Calculations on Pt4Hf2Mg2Sb3As in C2, no. 5 with r2SCAN meta-GGA yield an energy of mixing from MgHfPt2Sb2 and MgHfPt2As2 in the I-42d structure of 11.82 meV/atom.